According to r2SCAN, CuVS2 (R3m, rhombohedral) has a valence-band separation E_v1 − E_v2 within the VBM spin channel of 0.13 eV.